{"compound": "In3GaF6", "space_group": "Fm-3m", "method": "r2SCAN", "energy separation ΔE to the next valence band [eV]": 1.59}
{"compound": "Y3Zn2In9 intermetallic", "space_group": "Immm, no. 71", "method": "r2SCAN", "color coordinate L*": 85, "CIELAB a* (+ red, − green)": 1, "CIE b*": -1, "C*": 1}
{"compound": "TbAu2Al2 intermetallic", "space_group": "P4/nmm, no. 129", "method": "r2SCAN", "average QTAIM atomic volume of Tb [Å³]": 18.1, "average QTAIM atomic volume of Au [Å³]": 31.4, "average QTAIM atomic volume of Al [Å³]": 8.2}
{"compound": "LaIrZn3", "space_group": "Cmcm", "method": "r2SCAN", "ΔHf [eV per atom]": -0.45}
{"compound": "Rh5AuGa4", "space_group": "P4/mmm", "method": "r2SCAN", "Rh–Ga nearest-neighbor distance [Å]": 2.50, "Rh–Au nearest-neighbor distance [Å]": 2.84}
{"compound": "lutetium iron germanide (LuFe4Ge2)", "space_group": "Pnnm, no. 58", "method": "r2SCAN", "electric field gradient Vzz at Lu [×10²¹ V/m²]": -8.97, "(Vxx − Vyy)/Vzz at the Lu site": 0.41, "absolute value of the nuclear quadrupole coupling constant of lutetium [MHz]": 757, "max. NQR freq. (Lu) [MHz]": 159, "electric field gradient Vzz at Ge [×10²¹ V/m²]": 2.33, "(Vxx − Vyy)/Vzz at the Ge site": 0.57}
{"compound": "yttrium platinum copper boride (Y2Pt6CuB)", "space_group": "R-3m, no. 166", "method": "r2SCAN", "B 2p PDOS per atom integrated over occupied states": 2.6, "EF-referenced center of mass of the occupied B 2p partial DOS [eV]": -5.25}
{"compound": "Ag2Au7Al2", "space_group": "Imm2", "method": "r2SCAN", "electric field gradient Vzz at Al [×10²¹ V/m²]": -1.97, "(Vxx − Vyy)/Vzz at the Al site": 0.16, "absolute value of the nuclear quadrupole coupling constant of aluminum [MHz]": 6.97, "max. NQR freq. (Al) [MHz]": 2.08}
{"compound": "Sc2Pt2Zn3", "space_group": "C2/m", "method": "r2SCAN", "average partial charge on scandium by Bader partitioning [e]": 1.64, "average partial charge on platinum by Bader partitioning [e]": -1.67, "average partial charge on zinc by Bader partitioning [e]": 0.02}
{"compound": "YbCu2 intermetallic", "space_group": "P6_3/mmc, no. 194", "method": "r2SCAN", "elastic stiffness constant C11 [GPa]": 123, "elastic stiffness constant C12 [GPa]": 64.5, "elastic stiffness constant C13 [GPa]": 61.3, "elastic stiffness constant C33 [GPa]": 148, "elastic stiffness constant C44 [GPa]": 38.6}
{"compound": "Zr6CON", "space_group": "P42nm", "method": "r2SCAN", "cell volume per atom [A^3/atom]": 16.4}
{"compound": "magnesium palladium silver germanide (MgPdAgGe)", "space_group": "F-43m, no. 216", "method": "r2SCAN", "ΔHf [eV per atom]": -0.27}
{"compound": "potassium thallium cerium chloride (K2TlCeCl6)", "space_group": "P2_1/c, no. 14", "method": "r2SCAN+U", "ΔHf [eV per atom]": -2.21}
{"compound": "YMg6Hf intermetallic", "space_group": "Cmmm, no. 65", "method": "r2SCAN", "ΔHf [eV per atom]": 0.04}
{"compound": "BaIr3Sn2 intermetallic", "space_group": "P6/mmm, no. 191", "system": "119Sn Mössbauer effect", "method": "r2SCAN", "δ(Sn) relative to CaSnO3 or SnO2 [mm/s]": 1.48, "quadrupolar splitting for Sn [mm/s]": 1.09, "electric field gradient Vzz at Sn [×10²¹ V/m²]": -13.1, "(Vxx − Vyy)/Vzz at the Sn site": 0.00}
{"compound": "La4B4Cl5", "space_group": "C2/m", "method": "r2SCAN", "elastic stiffness constant C46 [GPa]": -4.4}
{"compound": "scandium molybdenum nitride (Sc3MoN4)", "space_group": "P2/c, no. 13", "method": "r2SCAN shifted to the HSE06 gap", "calculated onset–gap separation (E_onset − E_gap) [eV]": 0.44, "E_onset (direct absorption, α = 10/μm) [eV]": 1.77, "direct optical absorption coefficient α at λ = 589 nm [per μm]": 62, "maximum theoretical PV efficiency for a 0.5-micrometer-thick absorber (direct absorption only) [%]": 20.3}
{"compound": "H3O5BeP", "space_group": "Pna2_1, no. 33", "method": "r2SCAN shifted to the HSE06 gap", "refractive index na at 589 nm": 1.59, "b-axis refractive index at 589 nm": 1.54, "n (E ∥ c, λ = 589 nm)": 1.55}
{"compound": "potassium thallium cadmium chloride (K2Tl2CdCl6)", "space_group": "C2/m, no. 12", "method": "r2SCAN+rVV10", "average partial charge on potassium by Bader partitioning [e]": 0.85, "average partial charge on thallium by Bader partitioning [e]": 0.74, "average partial charge on cadmium by Bader partitioning [e]": 1.22, "average partial charge on chlorine by Bader partitioning [e]": -0.73}
{"compound": "Sr3Ag4Al2 intermetallic", "space_group": "C2/m, no. 12", "method": "r2SCAN", "cell volume per atom [A^3/atom]": 26.1}
{"compound": "potassium thallium nickel fluoride (KTl2Ni2F7)", "space_group": "I4/mmm, no. 139", "method": "r2SCAN+U", "formation energy relative to the convex hull [meV per atom]": 0.0, "ρ [g/cm3]": 6.46, "DFT+SOC formation energy [eV per atom]": -2.311}
{"compound": "Mn3Ni2 intermetallic", "space_group": "P4/mmm, no. 123", "method": "r2SCAN", "optical reflectivity R at 450 nm [%]": 39, "optical reflectivity R at 550 nm [%]": 46, "optical reflectivity R at 633 nm [%]": 52, "optical reflectivity R at 650 nm [%]": 53}
{"compound": "SrTiP2O8", "space_group": "C2/c, no. 15", "method": "r2SCAN", "energy separation ΔE to the next valence band [eV]": 0.00}
{"compound": "Sr2MgIn8 intermetallic", "space_group": "P4/mmm, no. 123", "method": "r2SCAN", "optical reflectivity R at 450 nm [%]": 78, "optical reflectivity R at 550 nm [%]": 79, "optical reflectivity R at 633 nm [%]": 80, "optical reflectivity R at 650 nm [%]": 80}
{"compound": "CsB7O10(OH)2", "space_group": "C2/c", "method": "r2SCAN", "elastic stiffness constant C46 [GPa]": -1.0}
{"compound": "francium platinum phosphide (FrPtP)", "space_group": "P2_1/c, no. 14", "method": "r2SCAN+rVV10", "average QTAIM atomic volume of Fr [Å³]": 37.6, "average QTAIM atomic volume of Pt [Å³]": 25.6, "average QTAIM atomic volume of P [Å³]": 23.2}
{"compound": "Zr3Tc", "space_group": "Immm", "method": "r2SCAN", "ρ × λ (worst axis) [×10⁻¹⁶ Ω m²]": 13.6}
{"compound": "RhBa4AsBr2", "space_group": "P2/m, no. 10", "method": "r2SCAN+rVV10", "Ba 5p PDOS per atom integrated over occupied states": 6.0, "centroid of the occupied Ba 5p PDOS (E_VBM = 0) [eV]": -13.03, "Rh 4d PDOS per atom integrated over occupied states": 9.2, "centroid of the occupied Rh 4d PDOS (E_VBM = 0) [eV]": -0.62, "As 4s PDOS per atom integrated over occupied states": 1.8, "centroid of the occupied As 4s PDOS (E_VBM = 0) [eV]": -8.53}
{"compound": "orthorhombic CrSmO3", "method": "r2SCAN", "Néel temperature excluding 4f moments [K]": 140, "mean-field transition temperature TMF without 4f moments [K]": 196, "Curie-Weiss temperature ΘCW (4f moments not included) [K]": -208, "magnon bandwidth W [meV]": 36, "maximum magnon propagation speed [km s⁻¹]": 12}
{"compound": "Nb3Mn5Co3Al", "space_group": "P3m1", "method": "r2SCAN", "volume scaling exponent of the magnetic moment": 2.65, "modulus of hydrostatic compression [GPa]": 140}
{"compound": "Fe2PSe3", "space_group": "Pm", "method": "r2SCAN", "average QTAIM atomic volume of Fe [Å³]": 10.2, "average QTAIM atomic volume of P [Å³]": 17.0, "average QTAIM atomic volume of Se [Å³]": 19.1}
{"compound": "strontium zirconium oxide (Sr4Zr4O11)", "space_group": "P1, no. 1", "method": "r2SCAN with spin–orbit coupling", "VB spin splitting [meV]": 6, "SOC-induced conduction-band spin splitting [meV]": 28, "spin-splitting coefficient αCB [eV Å]": 0.20}